DFT results

[DFT (PBE)] zinc thallium aluminum oxide (ZnTlAlO₄) (space group R3m) (remark: doubtful): unit cell dimension c = 26.24 angstrom
[PBE+D3(BJ)] CdI2-type nickel(IV) oxide (remark: doubtful): unit cell dimension c = 4.391 angstrom
[DFT (PBE)] PbSn₄SeTe₄ (space group Fmm2): unit cell dimension c = 32.30 angstrom
[DFT (LDA)] intermetallic Ti₂Ag (space group I4/mmm), Au atom occupying an Ag lattice site, site fraction 1/9 (remark: doubtful): unit cell dimension c = 11.81 angstrom
[PBE+D3(BJ)] ZrSnS₂Se₂ (space group P3m1), In atom occupying a Sn lattice site, site fraction 1/4 (remark: doubtful): unit cell dimension c = 11.83 angstrom, volumetric strain based on volume per atom = -0.341 %
[DFT (PBEsol)] Lu2NbVO8 (space group I-4), Zr substituting for Lu (site 2 of 2), 1 in 4: unit cell dimension c = 10.73 angstrom, average bond length at the dopant site (8 nearest neighbors) = 2.215 angstrom, volumetric strain based on volume per atom = -2.329 %
[DFT (PBE)] ZrGeTe (space group P4/nmm), Se substituting for Te, 1 in 8 (remark: doubtful): unit cell dimension c = 8.798 angstrom
[DFT (r2SCAN)] anatase-type ZrO2 (space group I41/amd), Cl substituting for O, 1 in 20: unit cell dimension c = 10.56 angstrom, average bond length at the dopant site (3 nearest neighbors) = 2.540 angstrom, volumetric strain based on volume per atom = 2.685 %